{"compound": "wurtzite-phase AlN(0001) film with top and bottom RuAl(110) electrodes shorted together", "system": "film thickness 8 cation planes, CsCl-structured RuAl strained in-plane to match the film, atomically sharp interfaces, single-domain state", "method": "r2SCAN+rVV10", "remark": "the same calculation in HSE06 missed its lab check; the electrode is strained by up to 6.2%; an electrode reconstructed", "electron barrier (interface that the polarization points away from) [eV]": 2.66, "electron barrier (interface that the polarization points toward) [eV]": 3.00, "hole barrier (interface that the polarization points away from) [eV]": 2.28, "hole barrier (interface that the polarization points toward) [eV]": 1.93}